Calculated properties

r2SCAN run on Ru atom dissolved interstitially in amorphous ZrSiO4, defect charge +3, energetically preferred site of each cell, arithmetic mean over cells (remark: this method missed its lab check; a learned potential made the glass) finished: shortest Ru–X distance (X = any atom) = 1.87 Å